Simulation summary

formula & system & method & remark & Bader charge of the attacked Ga [e] & Bader charge of the leaving O [e] & Bader charge of the molecule's O [e] & Bader charge of the transferred H [e] \\
\hline
amorphous InGaZnO4 & reaction Ga-O + CH3OH → Ga-OCH3 + H-O of one molecule with one Ga-O bond, at one 2.01 Å bond picked as typical, with the attacked Ga bonded to 5 O, and the leaving O to 2 Ga and 2 Zn at angles of 89°, 106° and 126° to the bond, in the product & r2SCAN+rVV10 & a learned potential made the glass; other bonds change too; the molecule falls apart with no barrier & 1.89 & -1.31 & -1.23 & 0.66 \\